{"formula": "monoclinic Si₈GeCSn₆", "sg": "Cm", "xc": "LAK", "remark": "doubtful: it includes the strain energy of another functional's geometry", "enthalpy of mixing ΔH_mix from the Pm end members Si₄GeSn₃ and Si₄CSn₃ [meV per atom]": 91.85}